DFT results

Q: What does r²SCAN give for Ce2PH2I (P-3m1)?
A: The effective mass of electrons is 0.72 mₑ.

Task: estimate the r²SCAN+rVV10 result for monoclinic Ca1 Cu1 Pm1 Se3 (P2$_{1}$/m, monoclinic).
Answer: effective mass of electrons 0.48 mₑ